{"compound": "aqueous Si(OSiH3)2(OH)-OH + HF + H3O⁺ reaction (Si–O cleavage, SiO2 cluster model)", "system": "explicit solvation by 3 extra waters, 1 molar etchant in preassociated form, associative channel", "method": "ωB97M-V/SMD//B3LYP-D4", "remark": "this method missed its lab check", "gas-phase electronic part of the Gibbs energy barrier at 25 °C [kJ/mol]": -29.0, "continuum solvation part of the Gibbs energy barrier at 25 °C [kJ/mol]": 15.3, "zero-point part of the Gibbs energy barrier at 25 °C [kJ/mol]": 17.7, "thermal enthalpy part of the Gibbs energy barrier at 25 °C [kJ/mol]": -4.1, "entropic (-TΔS) part of the Gibbs energy barrier at 25 °C [kJ/mol]": 66.6}
{"compound": "single Se vacancy in a freestanding GaSe monolayer", "method": "dielectric-dependent range-separated hybrid r2SCAN", "remark": "such values missed their lab check", "transition level above valence band (0/-1) [eV]": 2.59, "transition level below conduction band (0/-1) [eV]": 1.15, "transition level relative to the vacuum level (0/-1) [eV]": -4.21, "transition level above valence band (-1/-2) [eV]": 3.29, "transition level below conduction band (-1/-2) [eV]": 0.45, "transition level relative to the vacuum level (-1/-2) [eV]": -3.51}